Simulation summary

Crystal	System	Method	Remark	Root-mean-square width of the entire electron spin resonance spectrum arising from indium, gallium and hydrogen hyperfine interactions [mT]	Standard deviation σ of the entire In, Ga and H hyperfine pattern in ESR after removing the nucleus with the largest contribution [mT]	Spin-density participation ratio normalised to a cell of about 170 atoms
a-InGaZnO<sub>4</sub> (cooling rate 3 K/ps)	interstitial H (charge 0; as H on metal; nearest metals Zn at 1.7 Å, In at 2.4 Å, Ga at 2.5 Å, Ga at 2.6 Å and In at 3.0 Å)	HSE06 on r2SCAN geometries	not checked against measurements; a learned potential made the glass; this form is never the stable one in HSE06	22.6	13.3	0.029
Ga-Zn-O in the amorphous phase (Ga:Zn at. ratio 5:1)	O vacancy (charge +1; the missing O was bonded to 2 Ga and 1 Zn; nearest metals Ga at 1.6 Å, Zn at 2.0 Å, Ga at 2.5 Å, Ga at 2.8 Å and Ga at 3.2 Å)	LAK on r2SCAN geometries	not checked against measurements; a learned potential made the glass; this form is never the stable one in HSE06	123.1	6.1	0.026
non-crystalline In–Ga–Zn oxide with [In]:[Ga]:[Zn] = 5:1:3	O vacancy (charge +1; the missing O was bonded to 2 In and 2 Zn; nearest metals Zn at 1.7 Å, In at 2.1 Å, In at 2.2 Å, Zn at 2.9 Å and Zn at 3.4 Å)	HSE06 on r2SCAN geometries	not checked against measurements; a learned potential made the glass; the structure isn't a minimum in HSE06; it may ionize in a larger cell; this form is never the stable one in HSE06	167.3	30.8	0.075
In-Zn-O in the amorphous phase (In:Zn at. ratio 5:1)	O vacancy (charge +1; the missing O was bonded to 3 In; nearest metals In at 2.0 Å, In at 2.0 Å, In at 2.3 Å, Zn at 3.4 Å and Zn at 3.5 Å)	HSE06 on r2SCAN geometries	not checked against measurements; a learned potential made the glass; it may ionize in a larger cell; this form is never the stable one in HSE06	320.3	59.8	0.055